Calculated properties

the reaction Si(CH3)3* → Si(CH3)2* + CH3* on Mo(110); harmonic transition-state theory on rev-vdW-DF2 (remark: this method missed its lab check on barriers); log10 kf(200 °C) in s⁻¹: 7.9; log10 kf(300 °C) in s⁻¹: 8.8; log10 kf(400 °C) in s⁻¹: 9.4; log10 of the backward rate constant in site⁻¹ s⁻¹ at 300 °C and unit coverages: 4.5
the reaction N2H4* → NH2NH* + H* on Ru(0001) precovered with 1.9 (EtCp) per nm², 1.59 nm² cell; harmonic transition-state theory on rev-vdW-DF2 (remark: this method missed its lab check on clean surfaces' barriers); log10 kf(200 °C) in s⁻¹: 7.1; log10 kf(300 °C) in s⁻¹: 8.2; log10 kf(400 °C) in s⁻¹: 9.0; log10 of the backward rate constant in site⁻¹ s⁻¹ at 300 °C and unit coverages: -0.8
CH3C(C)(CH3)NH2(ads) → CH3C(CH3)NH2(ads) + C(ads) on Rh(111); harmonic transition-state theory on optB88-vdW//rev-vdW-DF2 (remark: the same calculation in rev-vdW-DF2 missed its lab check on barriers; the barrier may be too low, as DFT didn't follow the whole path); log10 kf(200 °C) in s⁻¹: 3.3; log10 kf(300 °C) in s⁻¹: 5.2; log10 kf(400 °C) in s⁻¹: 6.6; log10 of the backward rate constant in site⁻¹ s⁻¹ at 300 °C and unit coverages: 7.3